DFT results

## Mo3Al2C in P4132
DFT (PBEsol) results
density of states within about 0.4 eV of the Fermi level: 0.663 states/eV per atom

## monoclinic ZnAg₄ in No. 12
vdW-DF results
density of states within about 0.4 eV of the Fermi level: 0.255 states/eV per atom

## Hf6O in C2/m, S substituting for O, 1 in 4
r2SCAN+rVV10 results
density of states within about 0.4 eV of the Fermi level: 0.575 states/eV per atom

## triclinic GaV₈C₄ in No. 2, neutral vanadium-site vacancy (v_V) (site 2 of 4), 26-site supercell
r2SCAN meta-GGA results
density of states within about 0.4 eV of the Fermi level: 0.609 states/eV per atom

## monoclinic Zn₈Cu₃Ca₃ in No. 12, neutral copper-site vacancy (VCu) (4-fold site), 28-site supercell
HSE06 hybrid DFT results
density of states within about 0.4 eV of the Fermi level: 0.331 states/eV per atom

## tetragonal RhLaSi₃ in No. 107, neutral rhodium-site vacancy (VRh), 25-site supercell
DFT (PBEsol) results
density of states within about 0.4 eV of the Fermi level: 0.359 states/eV per atom

## rhombohedral Sc₂SbSe in No. 166
HSE06 hybrid DFT results
density of states within about 0.4 eV of the Fermi level: 0.376 states/eV per atom

## tetragonal Mn₃CrV₄ in No. 123, niobium substitutional on chromium (Nb_Cr), substitution level 1/4
DFT (PBEsol) results
remark: doubtful: the average over energy may be far from the value at the Fermi level itself, and can even change the other way
density of states within about 0.4 eV of the Fermi level: 0.605 states/eV per atom

## Rh3Sn in I4/mmm, Bi substituting for Sn, 1 in 8
r2SCAN-L results
density of states within about 0.4 eV of the Fermi level: 1.103 states/eV per atom

## PtNiAl3 in P3m1, Pb substituting for Pt (site 2 of 3), 1 in 12
optB88-vdW results
density of states within about 0.4 eV of the Fermi level: 0.230 states/eV per atom

## cubic Cr₂₃C₆ in No. 225, molybdenum substitutional on chromium (MoCr) (3-fold site), substitution level 1/23
MS-B86bl results
density of states within about 0.4 eV of the Fermi level: 0.775 states/eV per atom

## triclinic V₂Cu₃O₈ in No. 2, zirconium substitutional on vanadium (Zr_V), substitution level 1/4
DFT (PBEsol) results
remark: doubtful: the cells may be in different spin or electronic states, so their differences needn't come from the stated change
density of states within about 0.4 eV of the Fermi level: 0.335 states/eV per atom
largest spin moment on one atom: 0.557 μB